crystal; system; method; remark; energy of the transition state with respect to the separated reactants [eV]
clean (100)-oriented TiN surface; "reaction Cu(dmap)2 → C10H23CuN2O2* + H* (by C-H scission, with the H going to the surface's N; Cu(dmap)2 = bis(1-dimethylamino-2-propoxo)copper), 1.78 nm² cell"; r2SCAN+rVV10; this method missed its lab check on barriers; -3.01